crystal; system; method; remark; result
substitutional K on the W site in amorphous W64B20N16; sample mean, one value per site; PBEsol on r²SCAN geometries; "not checked against measurements; a learned potential made the glass; only 1 site gave a value; sites were chosen for an easy hop of the host's atom"; vacancy binding energy, Eb, with a neighbouring W vacancy (positive if attractive) 1.35 eV
Sn on W's site in amorphous W50Si20N30; mean over sites; RPBE on r²SCAN geometries; "not checked against measurements; a learned potential made the glass; only 1 site gave a value; sites were chosen for an easy hop of the host's atom"; "vacancy binding energy, Eb, with a neighbouring W vacancy (positive if attractive) 0.61 eV; migration barrier into a neighboring W vacancy 0.84 eV; vacancy-assisted diffusion activation energy measured from the W self-diffusion value (difference of migration barriers, less the binding to the vacancy) -1.86 eV"